DFT results

formula & case & functional & remark & segregation energy from a substitutional site in bulk Cu (negative if bound) [eV] \\
\hline
Fe segregant at the Σ11 (113)[1$\bar{1}$0] STGB in fcc Cu & most compressed Cu substitutional site, solute coverage 1/0.85 nm⁻² & r²SCAN & this method missed its lab check & -0.01 \\